First-principles data

Crystal & Symmetry & Case & Functional & Remark & Result \\
\hline
rhombohedral aluminum oxide (Al$_{2}$O$_{3}$) & #167 & corundum structure, uniaxial tension along [10$\bar{1}$1], all other stress components relaxed & PBEsol & the same calculation in r2SCAN missed its lab check & ideal tensile strength (ITS, first local maximum in true stress) 31.2 GPa \\
a perfect crystal of fcc Cu & - & pulled normal to (113) at 0 K with the lateral lattice held and no shear, in its smallest cell, which allows no slip & r2SCAN & not checked against measurements & ideal tensile strength σ$_{max}$ (peak normal stress) 23.1 GPa \\
Si & Fd-3m & ordered alloy with Ti on 1 of 16 Si sites, neutral Si15Ti cell of symmetry F-43m, in tension along [111], other stresses relaxed & HSE06 on r2SCAN geometries & not checked against measurements; a rough estimate, from a coarse k-mesh; earlier instabilities weren't tested & theoretical tensile strength (estimated at the strain of the r2SCAN stress peak) 19.3 GPa \\
cubic germanium (Ge) & #227 & constant hydrostatic P = −2 GPa, tension ∥ [100], other σ$_{ij}$ relaxed, σ and ε referenced to the state under P alone & RPBE & not checked against measurements & ideal tensile strength (ITS, first local maximum in true stress) 11.8 GPa; critical engineering strain ε$_{c}$ at peak tensile stress 27.5 % \\
Cd substituting for Al at the Σ5 (210)[001] symmetric tilt grain boundary in fcc Al & - & one Cd atom per 0.18 nm² of boundary, pulled along its normal at 0 K with the lateral lattice held, 32-site bicrystal 4.0 Å across at its narrowest with boundaries 15 Å apart & RPBE & not checked against measurements; usually a few % past an instability & ideal tensile strength σ$_{max}$ (peak normal stress) 6.1 GPa \\
gallium arsenide (GaAs) & #216 & ordered alloy with magnesium at a site fraction x = 1/8 on the gallium sublattice, neutral Ga$_{7}$MgAs$_{8}$ supercell, space group F$\bar{4}$3m, uniaxial tension along [111], all other stress components relaxed & PBEsol & not checked against measurements; earlier instabilities weren't tested & ideal tensile strength (ITS, first local maximum in true stress) 10.8 GPa; critical engineering strain ε$_{c}$ at peak tensile stress 15.6 %; solute-induced relative change in the host's ideal strength in tension -15.7 % \\
cubic tungsten (W) & #229 & [221] tensile deformation with full transverse and shear relaxation & r2SCAN & this method missed its lab check & ideal tensile strength (ITS, first local maximum in true stress) 44.2 GPa; σ$_{ideal}$/E 0.107 \\
hexagonal gallium nitride (GaN) & #186 & wurtzite-type, stretched along [2$\bar{1}$$\bar{1}$3] with transverse and shear stresses relaxed to zero & PBEsol & the same calculation in r2SCAN missed its lab check & ideal tensile strength (ITS, first local maximum in true stress) 35.9 GPa \\
hexagonal tantalum nitride (TaN) & #187 & isostructural with WC, tensile axis [0001], superposed isotropic pressure held at 4 GPa, remaining stresses relaxed, stress and strain with respect to the hydrostatically compressed crystal & RPBE & not checked against measurements; in r2SCAN an instability sets in before the peak & ideal tensile strength (ITS, first local maximum in true stress) 110.3 GPa; critical engineering strain ε$_{c}$ at peak tensile stress 32.5 % \\
rhombohedral lithium niobate (LiNbO$_{3}$) & #161 & LiNbO$_{3}$ structure, under uniaxial tensile stress along [10$\bar{1}$1] & PBEsol & the same calculation in r2SCAN missed its lab check; the structure may change to another form before the highest stress; in r2SCAN an instability sets in before the peak & ideal tensile strength (ITS, first local maximum in true stress) 11.6 GPa \\
AlN & P63mc & ordered alloy with In on 1 of 8 Al sites, wurtzite structure, neutral Al7InN8 cell of symmetry P3m1, in tension along [0001], other stresses relaxed & PBEsol & not checked against measurements; earlier instabilities weren't tested & ideal tensile strength (ITS, first local maximum in true stress) 35.7 GPa; critical engineering strain ε$_{c}$ at peak tensile stress 13.9 %; solute-induced relative change in the host's ideal strength in tension -13.2 % \\
tetragonal molybdenum disilicide (MoSi$_{2}$) & #139 & C11b phase, tensile loading in the [001] direction with the other stresses relaxed, hydrostatic pressure fixed at 4 GPa, stress and strain measured from the hydrostatically loaded state & PBEsol & not checked against measurements; in r2SCAN an instability sets in before the peak & ideal tensile strength (ITS, first local maximum in true stress) 39.6 GPa; critical engineering strain ε$_{c}$ at peak tensile stress 20 % \\